Simulation summary

Crystal & Space group & Case & Method & Result \\
\hline
MgLaNi2Bi2 & P-3m1, No. 164 & - & PBEsol+DMFT & largest lasting moment of a d shell in the paramagnet 0.065 μB; largest instantaneous moment of a d shell 0.898 μB; mass enhancement of the quasiparticles 1.224 \\
MnRhPd6 & P4/mmm, No. 123 & - & PBEsol+DMFT & largest lasting moment of a d shell in the paramagnet 4.111 μB; largest instantaneous moment of a d shell 4.189 μB \\
Ti2S3 & R-3c & - & PBEsol+DMFT & largest lasting moment of a d shell in the paramagnet 0.240 μB; largest instantaneous moment of a d shell 1.524 μB; mass enhancement of the quasiparticles 1.278 \\
Ta5Mn & Cmmm, No. 65 & -4.5% (001) biaxial strain & PBEsol+DMFT & largest lasting moment of a d shell in the paramagnet 0.352 μB; largest instantaneous moment of a d shell 1.966 μB; mass enhancement of the quasiparticles 1.107 \\
orthorhombic LaTiO3 & Pnma & - & PBEsol+DMFT & largest lasting moment of a d shell in the paramagnet 0.444 μB; largest instantaneous moment of a d shell 1.349 μB; mass enhancement of the quasiparticles 1.851 \\
ZrMnRh2 & P4/mmm, No. 123 & - & PBEsol+DMFT & largest lasting moment of a d shell in the paramagnet 3.774 μB; largest instantaneous moment of a d shell 3.899 μB \\
CaCoAuSi2 & I-4m2, No. 119 & - & PBEsol+DMFT & largest lasting moment of a d shell in the paramagnet 0.663 μB; largest instantaneous moment of a d shell 1.478 μB; mass enhancement of the quasiparticles 1.996 \\
TiTaCo & Fmmm, No. 69 & +4.5% (010) biaxial strain & PBEsol+DMFT & largest lasting moment of a d shell in the paramagnet 0.197 μB; largest instantaneous moment of a d shell 1.619 μB; mass enhancement of the quasiparticles 1.186 \\
HfTa2TiO8 & P2/m, No. 10 & under 2.5 GPa pressure & PBEsol+DMFT & largest lasting moment of a d shell in the paramagnet 0.861 μB; largest instantaneous moment of a d shell 1.337 μB; mass enhancement of the quasiparticles 2.393 \\
CuAl2O4 spinel & - & [111] axis strained uniaxially by -0.5% & PBEsol+DMFT & largest lasting moment of a d shell in the paramagnet 0.946 μB; largest instantaneous moment of a d shell 0.975 μB \\
anti-CdI2-type Ti2O & P-3m1, No. 164 & applied [0001]–[1-100] shear of +6.75% & PBEsol+DMFT & largest lasting moment of a d shell in the paramagnet 0.050 μB; largest instantaneous moment of a d shell 1.576 μB; mass enhancement of the quasiparticles 1.225 \\
Fe2Pt3Ni2 & Cm, No. 8 & - & PBEsol+DMFT & largest lasting moment of a d shell in the paramagnet 2.631 μB; largest instantaneous moment of a d shell 2.834 μB \\
HfNbSe3Te & Pm & - & PBEsol+DMFT & largest lasting moment of a d shell in the paramagnet 0.338 μB; largest instantaneous moment of a d shell 1.744 μB; mass enhancement of the quasiparticles 1.161 \\
MnWB & P4/mbm, No. 127 & - & PBEsol+DMFT & largest lasting moment of a d shell in the paramagnet 0.649 μB; largest instantaneous moment of a d shell 2.047 μB; mass enhancement of the quasiparticles 1.546 \\
Ta7Rh6 & R-3m, No. 166 & - & PBEsol+DMFT & largest lasting moment of a d shell in the paramagnet 0.055 μB; largest instantaneous moment of a d shell 1.261 μB; mass enhancement of the quasiparticles 1.029 \\
MoMnSe4 & C2/m & - & PBEsol+DMFT & largest lasting moment of a d shell in the paramagnet 2.797 μB; largest instantaneous moment of a d shell 3.128 μB \\